Compound  Symmetry  Case  Method  Result
Ba$_2$SiO$_4$  P2$_1$/m  biaxially strained by -1.2% in the (100) plane  HSE06 hybrid DFT  calculated smallest direct gap 6.120 eV; energy relative to the unstrained cell 1.604 meV/atom; mean in-plane stress, positive in tension -1.027 GPa
ZrSiC$_2$  P3m1  biaxially strained by +0.75% in the (0001) plane  DFT (PBEsol)  volume 13.3 Å³ per atom
Pd$_7$Al  Fm$\bar{3}$m  -  GFN1-xTB (tight binding)  volume 15.4 Å³ per atom
BaNa$_2$GeSSe$_3$  Cm  +2% biaxial strain in (001), no Poisson relaxation  HSE06 hybrid DFT  mean electron mass 0.47 electron masses
Li2TaBiO6  R3  +4.5% shear strain between [0001] and [11-20]  HSE06 hybrid DFT  calculated smallest direct gap 3.110 eV; median energy of the optical transitions 7.530 eV
Cs$_2$CuBiCl$_6$  I4/mmm  with the lattice vectors of Cs$_2$CuAuCl$_6$  DFT (PBEsol)  elastic constant C33 39.32 GPa; elastic constant C44 11.81 GPa; Poisson's ratio (Hill average) 0.334; longitudinal speed of sound in a polycrystal 3.549 km/s; transverse speed of sound in a polycrystal 1.772 km/s; elastic Debye temperature 197.5 K
Ca2CdAsBi  Cmc21  -  revM06  calculated band gap 2.17 eV
Mg$_4$RhCu$_2$Ag  R$\bar{3}$m  -  r2SCAN meta-GGA  density 5.743 g/cm³; mean distance to the nearest neighbour 2.668 Å; lattice constant a 4.440 Å; lattice constant c 22.10 Å; mean distance from the Cu site to its 14 nearest neighbours 2.915 Å